First-principles data

Calculations on Pd2Al3O7 in P3 with DFT-r2SCAN yield a formation energy per atom of -2.19 eV/atom.
With DFT-r2SCAN, we obtain for Ba3FeWN5 in Pnma a formation energy per atom of -0.76 eV/atom.